First-principles data

Within PET-OMat-S (machine-learned potential), Fe3Co4Ni2Ge3 [No. 164] is found to have a lowest optical phonon at the zone centre (negative if imaginary) of 57.48 cm⁻¹.
Within PBEsol, 1T-RhTe2 [P-3m1] (+1.2% biaxial strain in the (0001) plane) is found to have a lowest optical phonon at the zone centre (negative if imaginary) of 114.0 cm⁻¹.